Simulation summary

[r²SCAN] SnGeSi₄ in I4̄m2, biaxially strained by -1.5% in the (001) plane: calculated smallest direct gap = 0.503 eV
[PET-OMat-S (machine-learned potential)] Fe₂AuC in C2/m: highest zone-centre vibration of the computed cell = 702.5 cm⁻¹
[PBEsol] ordered W₀.₂₅Mo₀.₇₅C in P6̄m2: density of states within about 0.2 eV of the Fermi level = 0.209 states/eV per atom, shear modulus (Hill average) = 265.6 GPa, Young's modulus (Hill average) = 647.0 GPa, elastic constant C11 = 671.0 GPa, elastic constant C12 = 229.4 GPa, elastic constant C13 = 186.2 GPa
[HSE06] TiCu₂Ga in P4/mmm: density of states within about 0.2 eV of the Fermi level = 0.696 states/eV per atom, mean Fermi velocity = 4.336 10⁵ m/s